- methyl-terminated amorphous SiO2 with residual OH (2.8 Si-CH3 and 1.4 OH per nm²), a model of SiOCH, reaction O-H* + B2H6 → O-BH2* + BH3* + H2 (with further changes of bonds), cell footprint 1.45 nm², gas pressure set to 10 Pa: transition-state theory on rev-vdW-DF2//r2SCAN+rVV10 (remark: not checked against measurements; one patch of a glass that a learned potential made; other bonds change too; the slab may have a lower form) activation energy from the local Arrhenius slope for gaseous product desorption at 250 °C 0.16 eV, log10 of the rate coefficient for desorption of the gaseous product in s⁻¹ at 250 °C 11.3
- amorphous Si3N4 with 4.3 NH2 and 4.3 NH per nm², reaction N-H* + AlMe3 → N-AlMe2* + CH4 (AlMe3 = trimethylaluminium), 1.16 nm² cell, gas at 10 Pa: transition-state theory on optB88-vdW//r2SCAN+rVV10 (remark: not checked against measurements; its edge-sharing tetrahedra may be unusually reactive; one patch of a glass that a learned potential made; the slab has a lower form) activation energy from the local Arrhenius slope for gaseous product desorption at 250 °C 0.10 eV, log10 of the rate coefficient for desorption of the gaseous product in s⁻¹ at 250 °C 12.5
- amorphous HfO2 with 6.7 OH per nm², reaction O-H* + Si(nPr)(OMe)3 → O-Si(nPr)(OMe)2* + MeOH (Si(nPr)(OMe)3 = trimethoxy(propyl)silane), 1.19 nm² cell, gas at 10 Pa: transition-state theory on ωB97M-V//r2SCAN+rVV10 (remark: not checked against measurements; one patch of a glass that a learned potential made; other bonds change too) activation energy from the local Arrhenius slope for gaseous product desorption at 250 °C 0.73 eV, log10 of the rate coefficient for desorption of the gaseous product in s⁻¹ at 250 °C 10.4